According to r²SCAN+rVV10//rev-vdW-DF2, CH$_3$C(N)NH* on Co(0001) (remark: the same calculation in rev-vdW-DF2 missed its lab check) has a formation energy relative to CH$_4$(g), NH$_3$(g) and H$_2$(g) of 1.80 eV.
According to rev-vdW-DF2, W(C2H4)Cl4 adsorbed on W(110) (remark: this method missed its lab check; some starts fell apart, so it may be short-lived) has a ΔE$_f$ [W(s), CH$_4$(g), HCl(g), H$_2$(g) reference] of -4.36 eV.
According to optB88-vdW//rev-vdW-DF2, CNC(CH2)NC/CoSi(100) with mixed Co/Si termination (remark: the same calculation in rev-vdW-DF2 missed its lab check) has a formation energy relative to CH$_4$(g), NH$_3$(g) and H$_2$(g) of 6.49 eV.
According to HSE06, near-interface O vacancy in HfO$_2$/Si(001) (1.1 Å into the amorphous HfO2 from interface 1, the upper (001) face of Si against HfO2, at a site bonded to 2 Hf + 1 Si, Fermi level at the VBM of Si, against O2 molecules) (remark: one site in one model; not checked against measurements) has a formation energy (q = 0) of 5.30 eV.
At the DD-PBE0 level, the nitrogen-on-oxygen substitutional defect in Ga$_2$O$_3$ (amorphous) (O position with first-shell Ga at 1.81, 1.89, 1.90 Å in the undefected host, E$_F$ at the CB minimum, (1/2)N$_2$ and (1/2)O$_2$ as energy references) (remark: a learned potential made the glass; not checked against measurements, and a related check on crystals missed; a single hole may be bound too weakly; one site in one model) shows a defect formation energy, q = 0 of 4.72 eV.
At the rev-vdW-DF2 level, the CH$_3$CH$_2$O adsorbate on ruthenium (0001) with ethylbenzene preadsorbed at an areal density of 1.3 nm⁻² (1.59 nm² cell, PhEt: ethylbenzene) (remark: this method missed its lab check on clean surfaces) shows a formation energy relative to CH$_4$(g), H$_2$O(g) and H$_2$(g) of 0.88 eV.
At the r²SCAN+rVV10//rev-vdW-DF2 level, cyclo[C(CH2CH3)CHCH(O)CHCHCH] adsorbed on Mo(111) (remark: the same calculation in rev-vdW-DF2 missed its lab check) shows a formation energy relative to CH$_4$(g), H$_2$O(g) and H$_2$(g) of 5.93 eV.
According to rev-vdW-DF2, chain-C6 adsorbed on Ir(211) (chain-C6: a chain of bare carbon atoms) (remark: this method missed its lab check) has a formation energy relative to CH$_4$(g) and H$_2$(g) of 9.20 eV.
At the HSE06 level, O interstitial in amorphous InGaZnO$_4$ (site of a peroxide dumbbell at defect charge 0, one O lying 1.91 Å from Ga and 2.13 Å from In, its partner 2.19 and 2.33 Å from two In atoms, Fermi level at E$_C$, half of one O$_2$ molecule as reference) (remark: a learned potential made the glass; not checked against measurements, and a related check on crystals missed; one site in one model; includes a lasting rearrangement of the glass) shows a defect formation energy, q = -2 of -1.07 eV.
According to HISS, oxygen vacancy near the a-Al$_2$O$_3$/a-InGaZnO$_4$ interface (mixed Ga/In/Zn coordination (2/1/1), 6.6 Å inside a-InGaZnO$_4$ from interface 2, E$_F$ at the top of the a-InGaZnO$_4$ valence band, μ set by molecular O$_2$) (remark: one site in one model; a lower structure may be missing; not checked against measurements) has a formation energy (q = +2) of -2.92 eV.
At the r²SCAN+rVV10//rev-vdW-DF2 level, Al(C2H5)2Cp adsorbed on Al/Sc-terminated Al3Sc(111) (remark: the same calculation in rev-vdW-DF2 missed its lab check) shows a formation energy (against Al(C2H5)2Cp(g)) of -1.68 eV and a formation energy with Al(s), CH$_4$(g) and H$_2$(g) as reference states of 7.99 eV.
At the optB88-vdW//rev-vdW-DF2 level, Si-terminated CoSi$_2$(111) slab with adsorbed cyclo[C(CH$_2$CH$_3$)(SiCl)CHCHCHCH] (remark: the same calculation in rev-vdW-DF2 missed its lab check) shows a formation energy relative to CH$_4$(g), SiH$_4$(g), HCl(g) and H$_2$(g) of 5.05 eV.
At the rev-vdW-DF2 level, atomic N adsorbed on Hf/N-terminated HfN(100) (remark: this method missed its lab check; the program warned about an electronic state) shows a formation energy relative to NH$_3$(g) and H$_2$(g) of 1.22 eV.
At the r²SCAN+rVV10//rev-vdW-DF2 level, Si$_2$ adsorbed on Al-terminated γ-TiAl(110) (remark: the same calculation in rev-vdW-DF2 missed its lab check; the slab's lower magnetic state isn't used) shows a formation energy relative to SiH$_4$(g) and H$_2$(g) of -0.85 eV.
At the DD-PBE0 level, an interstitial O2 molecule in amorphous In-Ga-Zn oxide (In:Ga:Zn = 2:3:1) (at a site beside a void where it rests at charge 0 as a triplet O2 molecule, with O bonded to no metal, and O bonded to no metal, Fermi level at the conduction band minimum, against O2 gas) (remark: a learned potential made the glass; not checked against measurements, and a related check on crystals missed; without dispersion; one site in one model) shows a defect formation energy, q = 0 of 1.18 eV and a defect formation energy, q = -2 of -0.98 eV.
According to r²SCAN+rVV10//rev-vdW-DF2, Ti(HN(CH3)2)(N(CH3)2)N adsorbed on N/Ti-terminated TiN(100) (remark: the same calculation in rev-vdW-DF2 missed its lab check) has a ΔE$_f$ [Ti(s), CH$_4$(g), NH$_3$(g), H$_2$(g) reference] of 1.51 eV.
According to RPBE//rev-vdW-DF2, SiH$_3$SiH$_2$SiH$_2$ on Ni-terminated δ-Ni$_2$Si(100), axes b < a < c (remark: the same calculation in rev-vdW-DF2 missed its lab check; an adsorbate has partly split) has a formation energy relative to SiH$_4$(g) and H$_2$(g) of -2.49 eV.
According to HSE06, the N dopant at the O site of amorphous In-Zn-O with cation ratio In:Zn = 1:1 (site average, E$_F$ at the conduction-band edge, referenced to ½N$_2$ and ½O$_2$) (remark: a learned potential made the glass; not checked against measurements, and a related check on crystals missed; a single hole may be bound too weakly) has a defect formation energy, q = 0 of 4.71 eV.
At the rev-vdW-DF2 level, Rh(PF3) adsorbed on Si-terminated MnP-type RhSi(011) (axes b < a < c) (remark: this method missed its lab check) shows a ΔE$_f$ [Rh(s), HF(g), PH$_3$(g), H$_2$(g) reference] of -2.56 eV.
At the rev-vdW-DF2 level, Ti(cyclo[CCHCHCHCH])(N(CH3)2)3 adsorbed on Al-terminated Al3Ti(110) (remark: this method missed its lab check) shows a ΔE$_f$ [Ti(s), CH$_4$(g), NH$_3$(g), H$_2$(g) reference] of 8.43 eV.
At the optB88-vdW//rev-vdW-DF2 level, Al(N(CH3)2)(acac) adsorbed on Al/Ni-terminated NiAl(110) (acac: acetylacetonate) (remark: the same calculation in rev-vdW-DF2 missed its lab check) shows an energy of formation from Al(s), CH$_4$(g), H$_2$O(g), NH$_3$(g) and H$_2$(g) of 2.66 eV.
According to rev-vdW-DF2, Ni(CH$_2$CHCH$_2$) adsorbed on NiSi(111) exposing both Ni and Si atoms (remark: this method missed its lab check) has a formation energy with Ni(s), CH$_4$(g) and H$_2$(g) as reference states of 1.27 eV.
According to HISS, a peroxo defect of charge +2 arising from hole self-trapping in noncrystalline In-Ga oxide (In:Ga molar ratio 1:2) (at most a few Å from an O site at E$_{VBM}$, starting coordination 3 × Ga (r = 1.84, 1.87, 1.89 Å), μ$_e$ at the CBM, vs. the perfect film) (remark: a learned potential made the glass; not checked against measurements, and a related check on crystals missed; one site in one model) has a defect formation energy, q = +2 of 4.86 eV.
According to RPBE//rev-vdW-DF2, SiH$_2$OH/Mo$_3$Si(110) (Si-terminated) (remark: the same calculation in rev-vdW-DF2 missed its lab check) has a formation energy relative to H$_2$O(g), SiH$_4$(g) and H$_2$(g) of -1.25 eV.
At the r²SCAN+rVV10//rev-vdW-DF2 level, surface-bound CH$_3$CHCH on aluminum-terminated θ-CuAl$_2$(001) (remark: the same calculation in rev-vdW-DF2 missed its lab check) shows a formation energy relative to CH$_4$(g) and H$_2$(g) of 2.13 eV.
At the r²SCAN level, interstitial C near the interface of SiO2 on 4H-SiC(1-100) (0.2 Å into the 4H-SiC from interface 1, bonded to 1 C + 1 O at charge +2, bonded to 1 C + 1 O + 1 Si at charge -4, Fermi level at the VBM of 4H-SiC, against graphite) (remark: one site in one model; includes a wider rearrangement of the stack; probably a metastable form; not checked against measurements) shows a formation energy (q = 0) of 0.88 eV.
According to HISS, F on O's site in amorphous In-Ga-Zn oxide (In:Ga:Zn = 1:1:4) (at an O site originally bonded to Ga at 1.85 Å, Ga at 1.85 Å, Zn at 1.92 Å, Fermi level at the conduction band minimum, against ½F2 and ½O2) (remark: a learned potential made the glass; not checked against measurements; one site in one model) has a defect formation energy, q = +1 of 0.09 eV.
According to DD-PBE0, O interstitial in amorphous Ga-Zn-O (Ga:Zn = 1:2) (site whose q = 0 optimized structure is a peroxide, cation distances 1.89 Å (Ga) and 2.03 Å (Zn) for one O, 2.05, 2.23 and 2.24 Å (all Zn) for the other, n-type limit with E$_F$ at the CBM, ½O$_2$ reservoir) (remark: a learned potential made the glass; not checked against measurements, and a related check on crystals missed; a single hole may be bound too weakly; one site in one model) has a defect formation energy, q = -1 of -1.11 eV.
According to HISS, a Ga vacancy near the interface of Al2O3 on GaN(0001) (0.8 Å into the GaN from interface 1, the Ga face, (0001), of GaN against Al2O3, at a site bonded to 3 N + 1 O, Fermi level at the VBM of GaN, against α-Ga) (remark: one site in one model; the defect moves or rebonds away from this site; includes a wider rearrangement of the stack; not converged with the cell's size; a hybrid's energy for a metal is a doubtful reference; not checked against measurements) has a formation energy (q = +4) of 0.46 eV, a formation energy (q = +3) of 1.18 eV, a formation energy (q = +2) of 3.07 eV and a formation energy (q = +1) of 5.24 eV.
At the rev-vdW-DF2 level, CH3CH(CH3)N adsorbed on Si-terminated NiSi2(111) (remark: this method missed its lab check) shows a formation energy relative to CH$_4$(g), NH$_3$(g) and H$_2$(g) of 2.25 eV.
According to optB88-vdW//rev-vdW-DF2, NBN adsorbed on Rh(111) (remark: the same calculation in rev-vdW-DF2 missed its lab check) has a formation energy relative to NH$_3$(g), BH$_3$(g) and H$_2$(g) of 0.02 eV.
At the rev-vdW-DF2 level, Ru(cyclo[C(CHCH3)CHCHCHCH]) adsorbed on Al-terminated RuAl(100) (remark: this method missed its lab check) shows a formation energy with Ru(s), CH$_4$(g) and H$_2$(g) as reference states of 6.59 eV.